rev-vdW-DF2 with HSE06 band edges gives La on Al's site in Ga7AlAs8 (space group F-43m) (an ordered alloy, with the pure elements as reservoirs) (remark: not converged with the cell's size; not checked against measurements) a formation energy ΔEf with the Fermi level at the center of the bandgap of 0.72 eV and a preferred defect charge q with the electron chemical potential at mid-gap of 0.00 e.